Computed values

Formula & Symmetry & System & Theory & Remark & Result \\
\hline
substrate-free HfO$_{2}$ film with a thickness of 4 cation layers, cut parallel to the (111) plane of the polar Pca21 crystal & - & polarized along c, with F⁻ adsorbates on the positive surface and fluorine substituted for oxygen on the negative, each at a coverage of 1 per 45 Å² & one-shot HSE06 on r2SCAN+rVV10 orbitals and geometries & not checked against measurements & specific surface energy (mean of both faces, relative to the crystal and free HF and H2O at 0 K) 0.79 J/m^2; energy with respect to the bulk monoclinic (P21/c) phase and isolated HF and H$_{2}$O molecules at 0 K 347.4 meV per cation; energy of the uncleaved crystal above the bulk monoclinic phase (space group P21/c) 71.9 meV per cation; ΔE$_{rxn}$ per surface charge pair for bare slab + HF → modified slab + H$_{2}$O -3.019 eV; ionisation energy change ΔIE from the bare film (bulk band-edge reference, two-face average) 0.23 eV \\
clean Si(100)-p(2×2) with buckled dimers & - & Ga atom (bonded to Si of the surface) of reacted GaCl3 (split into Ga (on Si) and 3 × Cl (on Si)), coverage 0.85 × 10¹⁴ cm⁻² & HSE06 ΔSCF on r2SCAN+rVV10 geometries & its lab check passed, but had no case like this; its calibration, in a metal, may not carry over; other products may be lower & Ga 2p3/2 XPS binding energy referred to the vacuum level of the surface before adsorption and calibrated to a single measured peak 1122.91 eV \\
a-InGaZnO$_{4}$ obtained at a quenching rate of 270 K ps⁻¹ & - & O atom (bonded to 2 In and 1 Zn; 3.57 Å from the defect) at interstitial H (charge -1; as a hydroxyl; nearest metals Ga at 2.5 Å, Zn at 2.6 Å, Ga at 2.6 Å, In at 2.8 Å and Ga at 3.0 Å) & LAK on r2SCAN geometries & such values missed their lab check; a learned potential made the glass; metals trap two of the electrons, and in HSE06 such forms are almost never as stable as charge +1; includes a lasting rearrangement of the glass & nuclear quadrupole coupling constant C_Q of ¹⁷O 5.58 MHz \\
the gas-phase reaction BiH2(NMe2) → BiH3 + MeN=CH2 & - & - & ωB97M-V//PBE0-D3(BJ) & not checked against measurements & H$_{TS}$ − H$_{reactants}$ at 298 K, single step 265.2 kJ/mol; one-step free-energy barrier, ΔG‡, at T = 298 K and p = 1 bar 265 kJ/mol; one-step free-energy barrier, ΔG‡, at T = 500 K and p = 1 bar 265 kJ/mol; one-step free-energy barrier, ΔG‡, at T = 700 K and p = 1 bar 265 kJ/mol \\
PO(OMe)3 adsorbed on hydroxylated α-Al2O3(0001), with 15.3 bridging OH per nm² & - & molecular adsorbate, areal density 0.73 nm⁻² & r2SCAN+rVV10 & - & total Bader charge summed over the adsorbate atoms, net of nuclear charge 0.01 e; vacuum level shift upon adsorption -0.57 eV \\
a-SiN:H ([H] = 20 at.%, cell composition Si$_{44}$N$_{62}$H$_{26}$) & - & reaction Si-N + HF → Si-F + H-N of one molecule with one Si-N bond, at one representative 1.76 Å Si–N bond, attacked Si coordinated by 4 N, leaving N by 1 H and 2 Si at 103° and 121° to that bond & r2SCAN+rVV10 & this method missed its lab check on reaction energies; the glass is a bond-switching model; the attacked bond doesn't fully break & product-state energy with the free molecule plus empty glass as the zero of energy (negative = more stable) 0.06 eV \\
SiFI3 adsorbed on Si-terminated NbSi2(10-12) & - & - & rev-vdW-DF2 & this method missed its lab check on binding energies & adsorption free energy in the harmonic approximation at 200 °C and 10 Pa 0.59 eV; adsorption free energy in the harmonic approximation at 300 °C and 10 Pa 0.85 eV; adsorption free energy in the harmonic approximation at 400 °C and 10 Pa 1.12 eV \\
loss of one F atom from adsorbed SiHF$_{3}$ to the surface, forming SiHF$_{2}$* and F*, on Si-terminated TiSi$_{2}$ (C54) (111) & - & - & r2SCAN+rVV10//rev-vdW-DF2 & the same calculation in rev-vdW-DF2 missed its lab check; a pose with a barely broken bond is lower; a lower path, on which other bonds change too, may exist & activation energy (E$_{a}$) relative to the adsorbed reactant state 1.23 eV \\
isolated neutral He–Fe diatomic system & - & for the lowest-energy unrestricted determinant found & scalar-relativistic ωB97M-V & unlike r2SCAN's & net number of unpaired spins at a separation of 0.7 Å 2; net number of unpaired spins at a separation of 1.3 Å 2 \\
bare Ru(0001) slab & - & surface Ru atom (bonded to 9 Ru, and to N of the adsorbate; level with the adsorbate-free surface's top heavy atom; one of 2 alike) beside the adsorbed product of the step NMe2* → MeN=CH2* + H* (earlier: NMe2 is adsorbed alone), coverage 0.99 × 10¹⁴ cm⁻² & r2SCAN on r2SCAN+rVV10 geometries & the product may have lower forms & Bader effective charge of ruthenium in the ground state 0.15 e; Bader charge on core-ionised Ru, counting the hole's positive charge -0.15 e \\
hydrogen ion (proton) bound to O at the 180° ferroelectric domain wall on (100) in polar orthorhombic (Pca2₁) HfO$_{2}$ & - & with the tetragonal pattern reversed and the polar layers in register, charge +1, defect at (0.25, 0.75, 0.25) of the non-polar parent's cell, 3-fold O site, one defect per 51 Å² of wall & r2SCAN on r2SCAN+rVV10 geometries & not checked against measurements; uncorrected for its images' field, which can attract the wall & trapping energy of the defect at the domain wall, positive if attractive 0.358 eV; defect energy offset between the two domains, magnitude 0.003 eV \\
Ta-doped Pd(100) (one substitutional dopant, site 1.9 Å below the surface) & - & - & rev-vdW-DF2 & this method missed its lab check on pure metals & substitution energy of Ta for Pd relative to bulk Ta and bulk Pd -3.37 eV; segregation energy relative to the equivalent site 3.9 Å below the surface (negative if this site is favored) -0.22 eV \\
zinc-blende carborundum & - & chlorine replacing carbon, in the q = +3 charge state & PBEsol (partly with r2SCAN force constants) + T-matrix & not checked against measurements; the defect's scattering is probably a little low; a weak resonance can come from the cell's size; from a small supercell, whose images affect the defect strongly & resonance frequency for phonon scattering 6.2 THz \\
wurtzite GaN with Y on 16.7% of the cation sites & - & (0001) film at +3% biaxial strain, one quasi-random Ga40Y8N48 cell, lowest unconstrained path found for polarization reversal in 48 formula units & DFT-LDA & not checked against measurements & polarization reversal barrier 76.7 meV per formula unit \\
gaseous HfCl3Br⁺ & - & doublet, cation of: bromotrichlorohafnium & ωB97X-D3(BJ) & - & highest Cl Hirshfeld spin population 0.33; Hirshfeld atomic spin population of bromine 0.67 \\
isolated neutral Li–Pt diatomic system & - & minimum-energy electronic state among those found & scalar-relativistic r2SCAN & - & energy separation of the two lowest-lying electronic configurations found at an internuclear distance of 0.125 Å 0.36 eV; energy separation of the two lowest-lying electronic configurations found at an internuclear distance of 0.15 Å 0.44 eV; energy separation of the two lowest-lying electronic configurations found at an internuclear distance of 0.2 Å 0.53 eV; energy separation of the two lowest-lying electronic configurations found at an internuclear distance of 0.25 Å 0.60 eV; energy separation of the two lowest-lying electronic configurations found at an internuclear distance of 0.3 Å 0.76 eV; energy separation of the two lowest-lying electronic configurations found at an internuclear distance of 0.35 Å 0.97 eV \\
an O vacancy near the interface of Al2O3 on GaN(0001) & - & 0.8 Å into the amorphous Al2O3 from interface 1, the Ga face, (0001), of GaN against Al2O3, total charge 0, reaction: the O vacancy + H2 → 2 H on its cations & r²SCAN & one path at one site in one model; not checked against measurements & energy barrier from the initial state to the transition state 1.25 eV; reverse reaction barrier 2.16 eV; reaction energy ΔE$_{r}$ (E$_{FS}$ − E$_{IS}$) -0.91 eV \\
bare (100) facet of CoO & - & top Co atom (originally bonded to 5 O), surface area of 1.42 nm² per cell & r2SCAN+rVV10 & - & Co Bader charge 1.30 e; d$_{min}$(Co–surface) 2.09 Å \\
gaseous W(CO)(PH3) & - & name: carbonyl(phosphine)tungsten & r2SCAN-D4//ωB97X-D3(BJ) & the singlet is spin-contaminated, so the true gap is probably about twice this & singlet–triplet electronic energy gap (E$_{S}$ − E$_{T}$) 0.20 eV \\
freestanding ($\bar{1}$11)-oriented monoclinic Hf$_{0.5}$Zr$_{0.5}$O$_{2}$ (P21/c) thin film with a thickness of 5 cation layers & - & ordered in alternate Hf and Zr planes, both in-plane lattice constants strained by -1.5%, zero adsorbate coverage & r2SCAN+rVV10 & not checked against measurements & specific surface energy (mean of both faces, relative to the equally strained crystal) 1.38 J/m^2; relative energy (unstrained monoclinic P21/c bulk taken as zero) 389.7 meV per cation; energy of the equally strained parent crystal relative to the unstrained bulk monoclinic (P21/c) phase 21.9 meV per cation; magnitude of the vacuum-level step across the film 0.03 eV \\
zinc-blende aluminium arsenide & F$\bar{4}$3m, cubic & magnesium in an interstitial position & r2SCAN with HSE06 band edges & a lower state may be missing; the guest may have taken a host atom's site & ZPL for capture of a valence-band hole (initial charge state 0) 1.44 eV; relaxation energy for hole capture in charge state 0 0.40 eV; spectral width of the emission at T = 300 K (h⁺ capture, initial q = 0) 0.35 eV \\
OH-functionalized amorphous SiO$_{2}$ at 4.1 OH/nm² & - & etch step (*O)3SiF + CF4(g) → (*O)2SiF2 + *OCF3 (CF4 breaking the Si-O back bond), 1.45 nm² slab cell, reaction at the Si with starting bonds of 1.56 Å to F and 1.61, 1.62 and 1.63 Å to O, of which the 1.63 Å one is cleaved & HSE06-D3(BJ)//r2SCAN+rVV10 & r2SCAN+rVV10 missed its lab check on barriers; one patch of a glass that a learned potential made; one site of one small amorphous model; the surface is metastable, as it has a lower form & E(TS) − E(adsorbed reactants) 3.29 eV; transition-state energy relative to the separated reactants 2.79 eV; reverse barrier height 4.39 eV; overall E$_{a}$ (max. rise from any state to a later state) 3.29 eV \\
a free-standing (100) film of 6 cation layers cut from β (C2/m) Ga2O3 & - & indexed on a 12.2 × 3.0 × 5.8 Å cell, 2×1 cell, with 2 HF taken up on each face per 35 Å² cell & r2SCAN+rVV10 & not checked against measurements; sensitive to the arrangement of H; the k-mesh can miss a band edge & electron affinity E$_{vac}$ − E$_{C}$ (bulk E$_{C}$, avg. of both faces) 4.69 eV \\
Ga DB backed by three As atoms near the In$_{0.5}$Ga$_{0.5}$As(110)/Al$_{2}$O$_{3}$ interface & - & 0.8 Å into the In0.5Ga0.5As from interface 2, the lower (110) face of In0.5Ga0.5As against Al2O3, Fermi level at the VBM of In0.5Ga0.5As, against H2 molecules & HISS & one site in one model; not checked against measurements & formation energy starting from the H-saturated site, charge state q = +1 -0.57 eV; formation energy starting from the H-saturated site, charge state q = 0 0.86 eV; formation energy starting from the H-saturated site, charge state q = -1 2.39 eV \\
aqueous cleavage of the Si-O bond of Si(OH)3-OCH3 (a cluster model of deposited SiO2) by HF & - & plus 3 explicit H2O, etchant conc. 1 M, proceeding associatively & PBE0-D3(BJ)/SMD//B3LYP-D4 & this method missed its lab check & Gibbs free energy of the product complex relative to the separated reactants at 25 °C -8.5 kJ/mol \\
bare GeO$_{2}$ rutile (110) surface & - & surface O atom (bonded to 3 Ge; 2.4 Å below the surface's top heavy atom; one of 6 alike) & r2SCAN+rVV10 & - & minimum O–Ge bond length 1.84 Å; distance from O to its farthest bonded Ge neighbor 1.99 Å \\
hexagonal lanthanum sesquioxide & P$\bar{3}$m1, trigonal & nickel in an interstitial position & DD-RSH-CAM & a lower state may be missing; less sure for a partly filled d or f shell; r2SCAN misplaces the host's 4f levels; the host's gap may be too wide; this method missed its lab check & trap level E$_{t}$ − E$_{v}$ (4+/2+) 1.05 eV; trap depth E$_{c}$ − E$_{t}$ (4+/2+) 5.23 eV; trap level E$_{t}$ − E$_{v}$ (2+/+) 4.31 eV; trap depth E$_{c}$ − E$_{t}$ (2+/+) 1.97 eV; trap level E$_{t}$ − E$_{v}$ (+/0) 4.95 eV; donor ionization energy (+/0) 1.33 eV \\
CuAu-I ordered In$_{0.5}$Ga$_{0.5}$As & P$\bar{4}$m2, tetragonal & vacant indium site next to silicon replacing gallium, chemically ordered alloy, most stable configuration at every charge state & r²SCAN & not checked against measurements & lowest eigenvalue of the elastic dipole tensor in charge state 0 (positive for lattice expansion) -14.7 eV; intermediate principal elastic dipole component, charge 0 (sign convention: positive = expansive) -13.3 eV; maximum eigenvalue of the elastic dipole tensor P$_{ij}$ for q = 0 (positive = expansive) -5.8 eV \\
initially bare rutile TiO2(110), after adsorbing 2.6 HF per nm² & - & 1.15 nm² cell & r2SCAN+rVV10 & a rebuilt layer, which a real surface needn't reach; sensitive to the slab's thickness & average Bader charge, before surface modification, on surface O atoms that receive 1 added H -1.04 e; avg. Bader partial charge, surface O carrying 1 added H, after modification -1.23 e; average initial length of the O–Ti back bonds left unbroken by the modification, for surface O atoms that bond to 1 added H 1.817 Å; d$_{bb}$(O–Ti), mean over intact back bonds, after modification, surface O bonded to 1 added H 2.015 Å \\
Sb-doped polar orthorhombic Hf$_{0.5}$Zr$_{0.5}$O$_{2}$ (Pca2₁) with Sb on 12.5% of cation sites and charge-compensating vacancies on 3.12% of O sites & - & stress-free, Hf$_{14}$Zr$_{14}$Sb$_{4}$O$_{62}$ SQS supercell, one configuration & HSE & not checked against measurements & a lattice parameter 5.342 Å; b-axis length 5.078 Å; lattice parameter c 5.108 Å \\
β-trisilicon tetranitride & P6$_{3}$/m, hexagonal & carbon replacing nitrogen next to boron replacing silicon, charge +2, on the N site with 3 Si at 1.73 Å, atom: B with 3 N at 1.46 to 1.52 Å, part of the defect & HSE06 ΔSCF on r2SCAN geometries & such values missed their lab check, which had only other elements & B 1s binding energy minus that of boron substituting for silicon in charge state -1 1.68 eV \\
Mo_Si defect 1.9 Å beneath the Co/Si-terminated (110) surface of CoSi$_{2}$ & - & - & r2SCAN+rVV10 on rescaled rev-vdW-DF2 geometries & the same calculation in rev-vdW-DF2 missed its lab check on pure metals & substitution energy of Mo for Si relative to bulk Mo and bulk Si 0.72 eV; segregation energy relative to the equivalent site 3.8 Å below the surface (negative if this site is favored) -0.15 eV \\